DFT results

[EAM (force field)] W2Cu5Pt7Au2 in I-42m: volume = 14.3 Å³/atom
[PBEsol] BiCaNSr2 in P4/mmm, no. 123: bulk modulus = 51 GPa
[r²SCAN0] SnGe3Se3Te in Amm2, +2% biaxial strain in the (100) plane: calculated smallest direct gap = 1.342 eV, median energy of the optical transitions = 2.661 eV
[rVV10] C6H16I2N2Pd in C2/c, no. 15 (remark: doubtful): hole mass (harmonic mean over directions) = 2.273 m_e